Calculated properties

According to HISS, the (11-20) surface of MgZn<sub>2</sub>P<sub>2</sub> (P-3m1, #164) (t<sub>film</sub> = 9.8 Å) has a computed bandgap energy of 1.52 eV.